{"formula": "InGaZnO4 (amorphous, low density, 5.24 g/cm³)", "case": "In atom (bonded to 5 O at 2.08 to 2.22 Å), defect-free, quenched sample 8", "xc": "LAK on r2SCAN geometries", "remark": "such values missed their lab check, which had only other elements; a learned potential made the glass", "C_Q (e²qQ/h) of ¹¹⁵In [MHz]": 154}